First-principles data

Formula  Symmetry  Case  Theory  Remark  Result
clean bixbyite In2O3(111) surface  -  Hf atom (bonded to 4 N, and to O of the surface) of intact adsorbed Hf(NEtMe)4, coverage 0.56 per nm²  r2SCAN on r2SCAN+rVV10 geometries  -  Bader charge of Hf (ground state) 2.40 e; Bader charge of Hf (with the core hole, counting its charge) 2.38 e; adsorbate's gain of Bader electrons with the core hole (which overstates the charge transfer) 0.24
wurtzite ZnO  P63mc  Ir on Zn's site, charge 0, spin 3/2, about C3v symmetry, nucleus: Zn with 4 O at 1.97 Å, 3.31 Å from the atom with the most spin, mean of 3 alike  HSE  -  quadrupole coupling eQVzz/h of ⁶⁷Zn 3.78 MHz; field-gradient asymmetry η 0.04; net spin on the atom (in its Voronoi cell) 0.004 electrons; net d spin on the atom (in its PAW sphere) 0.002 electrons
near-interface Ga dangling bond (N3 backbonds) + SH, SiO2 on polar GaN  -  0.6 Å into the GaN from interface 1, the Ga face, (0001), of GaN against SiO2  r²SCAN  one site in one model; the passivant also bonds to other atoms; its depth differs with its charge; this method missed its lab check  S-H bond length (charge state 0) 1.345 Å; harmonic S-H stretch wavenumber (charge state 0) 2649 cm-1; anharmonic S-H stretch wavenumber (charge state 0) 2550 cm-1; harmonic S-D stretch wavenumber (charge state 0) 1902 cm-1; anharmonic S-D stretch wavenumber (charge state 0) 1851 cm-1
β-Si3N4  P63/m, No. 176  H interstitial defect neighboring Ge on the Si site (H_i–Ge_Si), net spin 0 μB at charge +1 and 1 μB at charge 0  HSE  it has rearranged away from the named sites; one charge is never the lowest (negative U); such energies were too low in their lab check  vertical photoionization energy (electron release from charge 0) 5.29 eV; vertical emission energy if radiative (hole capture at charge 0) 0.48 eV
a shorted capacitor of wurtzite Al0.67Sc0.33N (0001) between Pt(111) electrodes  -  8 cation planes thick, ordered alloy with zigzag chains of the rarer cation, fcc Pt strained to fit the film, abrupt single-domain model, with W in place of the metal of the electrode's first plane at its top interface, polarized toward the top interface  RPBE on r2SCAN+rVV10 geometries  not checked against measurements; an electrode reconstructed  out-of-plane electric field in the film (negative if it opposes the polarization) -1.4 MV/cm
thallium-doped InP (F-43m) with a dopant concentration of 3.1×10²⁰ atoms/cm³ (1.56% of the indium replaced)  -  periodic array of neutral dopants, at the undoped r2SCAN+rVV10 lattice, no spin-orbit coupling  r²SCAN  the same calculation in HSE06 missed its lab check  calculated change in the band gap on doping (between the host-like band edges) -0.032 eV
amorphous indium-zinc oxide (1:5 In:Zn)  -  O atom (bonded to 4 Zn; 3.31 Å from the defect) at an O vacancy (charge 0; the missing O was bonded to 1 In and 3 Zn; nearest metals In at 2.1 Å, Zn at 2.2 Å, Zn at 2.5 Å, Zn at 2.7 Å and Zn at 3.1 Å)  LAK on r2SCAN geometries  such values missed their lab check; a learned potential made the glass; it may ionize in a larger cell; the sign means little, as η is near 1  quadrupole coupling C_Q of ¹⁷O -2.45 MHz
gaseous ScH(tBu)2  -  name: bis(tert-butyl)hydridoscandium  ωB97M-V without VV10//ωB97X-D3(BJ)  not checked against measurements  mean static electronic polarizability 21.8 Å³
OH-terminated α-cristobalite SiO2(101) with 4.9 single Si-OH groups per nm²  -  band of the Si-O stretch of O bonded to Hf and Si (mixed with the Hf-O stretch of O bonded to Hf and Si; one mode per cell) at the reacting site after the step O-Hf(OMe)3* + H2O → O-Hf(OH)(OMe)2* + MeOH (earlier: Hf(OMe)4 monomer binds at O-H and loses OMe as MeOH), 1.6 nm² cell  GGA-PBEsol  such values missed their lab check in r2SCAN+rVV10; the product may have lower forms  harmonic wavenumber 1020 cm-1
3C-SiC  F-43m  C on Si's site next to O on C's site, 3C polytype, charge +1, spin 1/2, about C3v symmetry, nucleus: C with 4 Si at 1.87 to 1.89 Å, 3.55 Å from the atom with the most spin, mean of 3 alike  r2SCAN on HSE06 geometries  in a test radical the isotropic part was over 25% off the all-electron value  isotropic ¹³C hyperfine coupling a 7.74 MHz; axial ¹³C hyperfine coupling b (A∥ = a + 2b) 0.19 MHz
clean (101) facet of anatase-phase TiO2  -  ordered monolayer of the carboxylic acid C12H22O2 (R-COOH → RCOO* + H*, R = undec-10-enyl, H* on a surface anion), 3.45 molecules per nm², 2 per cell  optB88-vdW on rev-vdW-DF2 geometries  this kind of calculation missed its lab check; such changes were mostly too negative  change in work function on coating (the step in the vacuum level, with no band bending) -0.99 eV
gas-phase conversion of Hf(NH2)2I2 to Hf(NH2)3I via protonolysis by NH3 with release of HI  -  -  collision-limit rate theory on ωB97M-V//ωB97X-D3(BJ)  this method missed its lab check on rates; no saddle was found, and the real rate may be far lower; a second search found a slower path, over a saddle  log10 of an upper bound on the reaction probability per collision (100 °C, high-pressure limit) -10.7; log10 of an upper bound on the reaction probability per collision (200 °C, high-pressure limit) -8.5; log10 of an upper bound on the reaction probability per collision (300 °C, high-pressure limit) -7.0; log10 of an upper bound on the reaction probability per collision (400 °C, high-pressure limit) -5.9